With r2SCAN+rVV10 on rev-vdW-DF2 geometries, we obtain for an ordered monolayer of the thiol C18H38S (R-SH → RS* + ½ H2, R = octadecyl) on bare Cu(100) (3.94 molecules per nm², 1 per cell) (remark: this kind of calculation missed its lab check; without the metal adatoms that real thiolates bind; such changes were mostly too negative) a work function shift relative to the uncoated surface of -1.55 eV.
With harmonic transition-state theory on optB88-vdW//rev-vdW-DF2, we obtain for cleavage of hydrogen from surface-bound C2H5, with C2H4 and H both staying adsorbed, on NiSi2(111) terminated by silicon (remark: the same calculation in rev-vdW-DF2 missed its lab check on barriers) a log10 of the rate constant of the forward reaction in s⁻¹ at 200 °C of -4.0, a log10 of the rate constant of the forward reaction in s⁻¹ at 300 °C of -1.0, a log10 of the rate constant of the forward reaction in s⁻¹ at 400 °C of 1.1 and a common logarithm of the rate constant of the back reaction in s⁻¹ per site, at 300 °C and unit coverages of 3.6.